With rev-vdW-DF2, we obtain for the reaction AlCpI2* → AlI2* + (Cp)* on Al-terminated γ-TiAl(110) (remark: this method puts whole depositions too far uphill) a reaction energy (each species adsorbed separately) of -0.25 eV.